We ran r²SCAN+rVV10 on Heusler Ni2VGa and found that its total magnetic moment per atom is 0.00 Bohr magnetons per atom.

When Y(OH)2F [P-1] is calculated with r²SCAN+rVV10, the total magnetic moment per atom is 0.00 Bohr magnetons per atom.

We ran GGA-PBE on tetragonal lanthanum oxyfluoride [P4/nmm] and found that its total magnetic moment per atom is 0.00 Bohr magnetons per atom.

When CuBr (cuprous bromide) [R3m] is calculated with r²SCAN+D4, the total magnetic moment per atom is 0.00 Bohr magnetons per atom.

When SmRu2 [P6/mmm] is calculated with GGA-PBE (remark: 4f moments left out), the total magnetic moment per atom is 0.00 Bohr magnetons per atom.

We ran r²SCAN on CaSe [P63/mmc] and found that its total magnetic moment per atom is 0.00 Bohr magnetons per atom.

We ran r²SCAN+rVV10 on Pb2BiTe4 [R-3m] and found that its total magnetic moment per atom is 0.00 Bohr magnetons per atom.

We ran r²SCAN on NiSb2 (nickel diantimonide) [I4/mcm] and found that its total magnetic moment per atom is 0.00 Bohr magnetons per atom.

When ScIr3C [Pm-3m] is calculated with r²SCAN, the total magnetic moment per atom is 0.00 Bohr magnetons per atom.

We ran r²SCAN+U+rVV10 on CoI2 (cobalt diiodide) [Pnnm] and found that its total magnetic moment per atom is 0.00 Bohr magnetons per atom.

We ran GGA-PBE on K2YAuTe3 [P63/mmc] and found that its total magnetic moment per atom is 0.00 Bohr magnetons per atom.

When BaSn(SO4)2 [I-4] is calculated with GGA-PBE, the total magnetic moment per atom is 0.00 Bohr magnetons per atom.

We ran r²SCAN on CaLuCuTe3 [R3m] and found that its total magnetic moment per atom is 0.00 Bohr magnetons per atom.

We ran r²SCAN on Zn2InCr3O8 [C2] and found that its total magnetic moment per atom is 0.00 Bohr magnetons per atom.

We ran r²SCAN+U+rVV10 on modified pyrochlore RbNiCrF6 [Imma] and found that its total magnetic moment per atom is 0.11 Bohr magnetons per atom.

When Rb2PdF6 [Fm-3m] is calculated with r²SCAN, the total magnetic moment per atom is 0.00 Bohr magnetons per atom.

When KHgSb [P63/mmc] is calculated with HSE, the total magnetic moment per atom is 0.00 Bohr magnetons per atom.

When alpha-BeCl2 [Ibam] is calculated with r²SCAN0, the total magnetic moment per atom is 0.00 Bohr magnetons per atom.

We ran r²SCAN on LiGaH4 [Cc] and found that its total magnetic moment per atom is 0.00 Bohr magnetons per atom.

We ran r²SCAN on SrEuSn2O6 [Cmmm] (remark: the magnetic order is undecided) and found that its total magnetic moment per atom is 0.68 Bohr magnetons per atom.

We ran GGA-PBE on FeCo3P4 [Pmc21] and found that its total magnetic moment per atom is 0.00 Bohr magnetons per atom.

When PbCoF6 [R-3] is calculated with GGA-PBEsol, the total magnetic moment per atom is 0.12 Bohr magnetons per atom.

We ran r²SCAN+U on Li4CoO3(O2) [C2/m] and found that its total magnetic moment per atom is 0.00 Bohr magnetons per atom.

We ran r²SCAN+U+rVV10 on BaCrCl4 [I4/mcm] and found that its total magnetic moment per atom is 0.00 Bohr magnetons per atom.

We ran GGA-PBE on Sm2RhZn [Fm-3m] (remark: 4f moments left out) and found that its total magnetic moment per atom is 0.00 Bohr magnetons per atom.

We ran r²SCAN on Ca2BeAs2 [Cmce] and found that its total magnetic moment per atom is 0.00 Bohr magnetons per atom.

When LiHS [C2] is calculated with r²SCAN, the total magnetic moment per atom is 0.00 Bohr magnetons per atom.

We ran r²SCAN on SrAu2Ge2 [I4/mmm] and found that its total magnetic moment per atom is 0.00 Bohr magnetons per atom.

When ordered PSe0.5S0.5 [Ama2] is calculated with r²SCAN+D4, the total magnetic moment per atom is 0.00 Bohr magnetons per atom.

When CoFe4AlO8 [R3m] is calculated with r²SCAN+U, the total magnetic moment per atom is 1.14 Bohr magnetons per atom.

When MgFe4Ge2 [P42/mnm] is calculated with GGA-PBE, the total magnetic moment per atom is 0.00 Bohr magnetons per atom.

When Sr3HfNb2O9 [C2/c] is calculated with r²SCAN, the total magnetic moment per atom is 0.00 Bohr magnetons per atom.